Simulation summary

Task: estimate the HSE12s result for a substitutional carbon impurity at the oxygen site (site 8 of 8) in SiO₂ [C2/m, monoclinic] (1 in 24).
Answer: calculated largest gap near EF 4.476 eV, calculated energy separation between the highest filled and lowest empty states 4.476 eV, total magnetic moment per cell 2 Bohr magnetons and largest local spin magnetic moment μ_spin 1.024 Bohr magnetons
In the lab, undoped SiO2 (phase not stated) shows a band gap of 9.0 eV (indirect).

Q: What does DD-RSH-CAM give for a substitutional zinc impurity at the niobium site in wolframite-type InNbO₄ (1 in 4)?
A: The calculated energy separation between the highest filled and lowest empty states is 0.792 eV, the total magnetic moment per cell is 3 Bohr magnetons and the largest local spin magnetic moment μ_spin is 0.913 Bohr magnetons.